Calculated properties

formula  space group  case  method  result
GeCrTe<sub>3</sub>  -  2D form  DFT-PBE  maximum atom-resolved spin moment 2.963 μ_B
CaC2-I  I4/mmm  -  HSE06@PBE  theoretical direct band gap 3.766 eV
ordered Ge<sub>0.5</sub>Si<sub>2</sub>Sn<sub>0.5</sub>C<sub>2</sub>  P3m1  -  DFT-PBE  electronic density of states near the Fermi level (within about 0.4 eV) 0.137 states/eV per atom
TaW<sub>2</sub>Si<sub>6</sub>  C2/m  hafnium dopant on a tantalum site (Hf<sub>Ta</sub>), 1 in 5  DFT-r2SCAN  substitutional energy 0.42 eV
InGa<sub>5</sub>Te<sub>6</sub>  Cm  2D form, 2 layers  PBE+D3(BJ)  conduction band minimum below the vacuum level 3.72 eV
CdInGaSe<sub>4</sub>  I-4  lead dopant on a gallium site (Pb<sub>Ga</sub>), 1 in 5  DFT-PBE  a 5.907 angstrom; c-axis lattice parameter 11.71 angstrom; average of the 4 shortest interatomic distances from the doping site 2.825 angstrom; change in cell volume per atom 2.856 %
(0 1 0)-oriented Sr2PbO4-type Cd<sub>2</sub>SnO<sub>4</sub> surface  -  14.9 Å film  DFT-PBE  surface formation energy 0.97 J m-2
ordered Si<sub>0.125</sub>Ge<sub>0.875</sub>  P-43m  -  DFT-PBEsol  transverse sound velocity v<sub>t</sub> of the polycrystalline aggregate 3.187 km s⁻¹; θ<sub>D</sub> from elastic constants 371.3 K